{"compound": "tetragonal AlZnY₂", "space_group": "P4/mmm", "method": "HSE06 hybrid DFT", "remark": "without LO-TO splitting", "highest zone-center phonon frequency [cm⁻¹]": 236}
{"compound": "tetragonal TlHCl", "space_group": "I4/mmm", "method": "r2SCAN meta-GGA", "remark": "doubtful: two programs disagree under PBEsol", "mean distance to the nearest neighbour [Å]": 2.199, "lattice constant c [Å]": 18.02}
{"compound": "hexagonal ordered Li₃As₀.₅Sb₀.₅", "space_group": "P-6m2", "method": "PET-OMat-S (machine-learned potential)", "formation energy [eV per atom]": -0.66}
{"compound": "AgRhS2", "space_group": "P-3m1", "method": "SG4", "bulk modulus [GPa]": 117}
{"compound": "tetragonal BiSn₂In₂Sb", "space_group": "P-4m2", "method": "GGA-PBEsol", "remark": "doubtful: the cell and its end members may not have kept one structure", "energy of mixing from InSnBi and InSnSb in the F-43m structure [meV/atom]": -1.047}
{"compound": "rhombohedral Al₂Ga₂BP₅", "space_group": "R3m", "system": "+0.5% (10-10) biaxial strain", "method": "r2SCAN meta-GGA", "remark": "doubtful", "mean electronic relative permittivity": 8.716, "long-wavelength refractive index (mean over directions)": 2.952}
{"compound": "rhombohedral MnW₃Hf₂", "space_group": "R-3m", "method": "optPBE-vdW", "lowest optical phonon at the zone centre (negative if imaginary) [cm⁻¹]": 107.7}
{"compound": "cubic CuCo", "space_group": "Pm-3m", "method": "DFT-LDA", "net magnetic moment [μB per atom]": 0.70}
{"compound": "AlGe2Sb", "space_group": "I-42d", "system": "on the lattice of GaGe2Sb", "method": "HISS", "calculated smallest direct gap [eV]": 1.119}
{"compound": "Cs2AuBr", "space_group": "R-3m", "method": "HSE06 hybrid DFT", "calculated band gap [eV]": 3.42}
{"compound": "Cu5Ge", "space_group": "R32", "method": "mBEEF", "density of states within about 0.2 eV of the Fermi level [states/eV per atom]": 0.277}
{"compound": "cubic ordered Mg₀.₂₅Cd₀.₇₅O", "space_group": "P-43m", "method": "r2SCAN meta-GGA", "density [g/cm³]": 5.870, "mean distance to the nearest neighbour [Å]": 2.061, "lattice constant a [Å]": 4.938, "mean distance from the O site to its 4 nearest neighbours [Å]": 2.142}